DFT results

Task: estimate the r²SCAN result for Pb₂LuAsS₆ (P4/mmm).
Answer: density 5.776 g/cm³, mean distance to the nearest neighbour 2.598 Å, lattice constant a 4.969 Å, lattice constant c 9.976 Å and mean distance from the S site to its first shell of neighbours 2.462 Å

Task: estimate the rSCAN result for Hf2HgN2 (P4mm).
Answer: density of states within about 0.2 eV of the Fermi level 0.401 states/eV per atom